Calculated properties

- orthorhombic Mg1 O3 V1 (#63), (100) biaxial strain, ε = +0.8%: HSE06 maximum first-shell bond length around vanadium 1.636 Å, out-of-plane strain normal to (100) -0.370 %
- cubic Be4 O1 Te3 (#215): HSE06 (remark: doubtful: it includes the strain energy of another functional's geometry) formation enthalpy -0.66 eV per atom